Computed values

| formula | symmetry | experiment | theory | formation energy per atom [eV atom⁻¹] |
|---|---|---|---|---|
| tetragonal Cd$_5$TeS$_4$ | I-4, No. 82 | - | r2SCAN+rVV10 | -0.7 |
| rhombohedral Al$_9$La$_5$ | R-3m, No. 166 | - | r2SCAN | -0.5 |
| triclinic RuHg$_7$Cs$_8$H$_8$F$_{48}$ | P1, No. 1 | - | r2SCAN | -1.8 |
| rhombohedral RaCa$_6$O$_{17}$P$_4$ | R-3m, No. 166 | - | r2SCAN | -3.2 |
| tetragonal Ag$_2$BaO$_2$ | I4$_1$/amd, No. 141 | - | r2SCANh | -1.3 |
| orthorhombic In$_9$Rh$_4$Mg$_{11}$ | Cmmm, No. 65 | - | r2SCAN | -0.3 |
| TiWB | Cmcm | - | r2SCAN | -0.6 |
| rhombohedral PrSr$_7$Ba$_{24}$O$_{32}$ | R3m, No. 160 | - | r2SCAN0 | -2.8 |
| tetragonal SnMgCu$_2$Te$_4$ | I-42m, No. 121 | - | HSE06+D3 | -0.4 |
| ilmenite-type MgGeO$_3$ | - | MgGeO3 (phase not stated): formation enthalpy -1208.3 kJ/mol (298 K) | optB86b-vdW | -2.3 |
| monoclinic ThCu$_2$Na$_2$S$_4$ | C2/m, No. 12 | - | r2SCAN | -1.3 |
| cubic Hf$_3$MgN | Pm-3m, No. 221 | - | r2SCAN | -0.7 |
| orthorhombic AgCu$_2$Y$_6$ | Immm, No. 71 | - | r2SCAN+rVV10 | -0.1 |
| trigonal CrSi$_{35}$C$_{36}$ | P3m1, No. 156 | - | r2SCAN | -0.3 |
| trigonal Zn$_7$CaGe$_8$Te$_8$O$_{48}$ | P312, No. 149 | - | r2SCANh | -1.5 |
| hexagonal AlNa$_3$K$_6$Sb$_4$ | P6$_3$/mmc, No. 194 | - | r2SCAN+rVV10 | -0.6 |
| népouite (Ni$_3$Si$_2$O$_9$H$_4$) | P31m, No. 157 | - | r2SCAN+U+rVV10 | -1.8 |
| Ti5TaC3 | C2/m | - | r2SCAN | -0.7 |
| BaPd2Bi2 | P21/m | - | r2SCAN+rVV10 | -0.7 |
| wurtzite-stannite SnHgAg$_2$Se$_4$ | - | - | PBEsol | -0.2 |
| monoclinic Ag$_{16}$Cd$_7$Ge$_8$TcTe$_8$Se$_{24}$ | Cm, No. 8 | - | r2SCAN | -0.3 |
| tetragonal Zn$_5$TeS$_4$ | I-4m2, No. 119 | - | r2SCAN+rVV10 | -0.8 |
| Gd3ZrO | Pm-3m | - | r2SCAN | -1.1 |
| chalcopyrite-type CuPN$_2$ | - | - | HSE06+D3 | -0.3 |